First-principles data

Q: What does rVV10 give for orthorhombic Pb2SSe in Pmmn (at a pressure of 1.5 GPa)?
A: The density is 7.750 g/cm³, the mean distance to the nearest neighbour is 2.996 Å and the mean distance from the Pb site to its 3 nearest neighbours is 3.022 Å.